CoCu2SiO5 (space group #12) by r2SCAN+U -> electron effective mass mn* (density of states) 12 m₀, NC (300 K) 1e+21 cm⁻³, splitting between the lowest CB and the next like-spin CB 0.02 eV, hole effective mass 3.7 m₀, valence band DOS mass 3.3 m₀, effective density of states for holes at T = 300 K 1.5e+20 cm⁻³
HfNp2Na2S6 (space group #12) by DFT (r2SCAN) -> electron effective mass mn* (density of states) 0.71 m₀, NC (300 K) 1.5e+19 cm⁻³, splitting between the lowest CB and the next like-spin CB 0.22 eV, separation between Ec↑ and Ec↓ 0.33 eV, hole effective mass 1.1 m₀, valence band DOS mass 1.6 m₀
Pr2NF3 (space group #12) by DFT (r2SCAN) -> electron effective mass mn* (density of states) 5.4 m₀, NC (300 K) 3.1e+20 cm⁻³, energy separation between the two lowest conduction bands 0.45 eV, hole effective mass 2.2 m₀, valence band DOS mass 6.3 m₀, effective density of states for holes at T = 300 K 4e+20 cm⁻³
C10H10Cl2N2OS (space group #2) by r2SCAN+rVV10 -> electron effective mass mn* (density of states) 7.2 m₀, NC (300 K) 4.9e+20 cm⁻³, energy separation between the two lowest conduction bands 0.08 eV, hole effective mass 25 m₀, valence band DOS mass 15 m₀, effective density of states for holes at T = 300 K 1.5e+21 cm⁻³
Gd2O6Se (space group #121) by DFT (r2SCAN) -> electron effective mass mn* (density of states) 0.73 m₀, NC (300 K) 1.6e+19 cm⁻³, splitting between the lowest CB and the next like-spin CB 0.47 eV, hole effective mass 2.4 m₀, valence band DOS mass 9.7 m₀, effective density of states for holes at T = 300 K 7.5e+20 cm⁻³
RhCuS2 (space group #160) by DFT (r2SCAN) -> electron effective mass mn* (density of states) 1.7 m₀, NC (300 K) 5.8e+19 cm⁻³, energy separation between the two lowest conduction bands 1.37 eV, hole effective mass 2.1 m₀, valence band DOS mass 7.5 m₀, effective density of states for holes at T = 300 K 5.1e+20 cm⁻³
Dy2SiAt2 (space group #166) by r2SCAN+rVV10 -> electron effective mass mn* (density of states) 1.5 m₀, NC (300 K) 4.8e+19 cm⁻³, energy separation between the two lowest conduction bands 2.62 eV, hole effective mass 0.67 m₀, valence band DOS mass 1.4 m₀, effective density of states for holes at T = 300 K 4.1e+19 cm⁻³
PdPbRb2Br6 (space group #225) by r2SCAN+rVV10 -> electron effective mass mn* (density of states) 4.7 m₀, NC (300 K) 2.5e+20 cm⁻³, splitting between the lowest CB and the next like-spin CB 0.00 eV, hole effective mass 0.20 m₀, valence band DOS mass 0.46 m₀, effective density of states for holes at T = 300 K 7.9e+18 cm⁻³
TiSc2Rb3Se6 (space group #12) by r2SCAN+rVV10 -> electron effective mass mn* (density of states) 1.2 m₀, NC (300 K) 3.3e+19 cm⁻³, splitting between the lowest CB and the next like-spin CB 0.00 eV, separation between Ec↑ and Ec↓ 0.22 eV, hole effective mass 3.9 m₀, valence band DOS mass 3.1 m₀
C6H8GdNO9S (space group #2) by r2SCAN+rVV10 -> electron effective mass mn* (density of states) 11 m₀, NC (300 K) 8.9e+20 cm⁻³, splitting between the lowest CB and the next like-spin CB 0.26 eV, separation between Ec↑ and Ec↓ 0.01 eV, valence band DOS mass 24 m₀, effective density of states for holes at T = 300 K 2.9e+21 cm⁻³
C12H18O2S (space group #2) by r2SCAN+rVV10 -> electron effective mass mn* (density of states) 7.2 m₀, NC (300 K) 4.8e+20 cm⁻³, energy separation between the two lowest conduction bands 0.03 eV, hole effective mass 14 m₀, valence band DOS mass 8.3 m₀, effective density of states for holes at T = 300 K 6e+20 cm⁻³
C4H6N2O6 (space group #2) by r2SCAN+rVV10 -> electron effective mass mn* (density of states) 9.3 m₀, NC (300 K) 7.1e+20 cm⁻³, energy separation between the two lowest conduction bands 0.17 eV, hole effective mass 2.3 m₀, valence band DOS mass 3.4 m₀, effective density of states for holes at T = 300 K 1.6e+20 cm⁻³
MgFe2PaO6 (space group R3) by r2SCAN+U -> electron effective mass mn* (density of states) 6.7 m₀, NC (300 K) 4.3e+20 cm⁻³, splitting between the lowest CB and the next like-spin CB 0.07 eV, separation between Ec↑ and Ec↓ 0.70 eV, hole effective mass 11 m₀, valence band DOS mass 12 m₀
K4CaC3N6 (space group #229) by DFT (r2SCAN) -> electron effective mass mn* (density of states) 5.9 m₀, NC (300 K) 3.6e+20 cm⁻³, energy separation between the two lowest conduction bands 0.00 eV, hole effective mass 1.7 m₀, valence band DOS mass 3.3 m₀, effective density of states for holes at T = 300 K 1.5e+20 cm⁻³
Ag2BaF8 (space group #82) by DFT (r2SCAN) -> electron effective mass mn* (density of states) 19 m₀, NC (300 K) 2e+21 cm⁻³, energy separation between the two lowest conduction bands 0.01 eV, hole effective mass 31 m₀, valence band DOS mass 25 m₀, effective density of states for holes at T = 300 K 3.1e+21 cm⁻³
WCs2Cl4F2 (space group #12) by r2SCAN+U+rVV10 -> electron effective mass mn* (density of states) 15 m₀, NC (300 K) 1.5e+21 cm⁻³, splitting between the lowest CB and the next like-spin CB 0.96 eV, hole effective mass 21 m₀, valence band DOS mass 14 m₀, effective density of states for holes at T = 300 K 1.3e+21 cm⁻³